Simulation summary

r2SCAN predicts that orthorhombic NiPd$_{3}$Au$_{3}$Al (#21) has a ΔE relative to the C2/c configuration of -9.905 meV per atom.
vdW-DF-cx predicts that orthorhombic Al$_{2}$TaC$_{2}$ (#44) (remark: doubtful: it includes the strain energy of another functional's geometry) has a ΔE relative to the C2/c configuration of 11.44 meV per atom.
vdW-DF-cx predicts that LuInCl6 (C2/m) (remark: doubtful: it includes the strain energy of another functional's geometry) has a ΔE relative to the C2/c configuration of 4.171 meV per atom.
HSE06 gives orthorhombic ordered Cs$_{0.5}$Rb$_{0.5}$O (#39) (C2 order with 50% unlike pairs) a ΔE relative to the C2/c configuration of -0.043 meV per atom.
PET-OMAD-S (machine-learned potential) gives YScTe4 (C2) a ΔE relative to the C2/c configuration of -1.823 meV per atom.
r2SCANh predicts that monoclinic Pb$_{3}$S$_{2}$Te (#12) (Immm order) (remark: doubtful: it includes the strain energy of another functional's geometry) has a ΔE relative to the C2/c configuration of 5.973 meV per atom.
PET-OMAD-S (machine-learned potential) predicts that monoclinic SbTeSe$_{4}$ (#12) (C2/m order) (remark: doubtful: it includes the strain energy of another functional's geometry) has a ΔE relative to the C2/c configuration of -0.349 meV per atom.
HSE06 gives triclinic NaSbTe$_{2}$ (#1) (P1 order with 58% unlike pairs) a ΔE relative to the C2/c configuration of 13.65 meV per atom.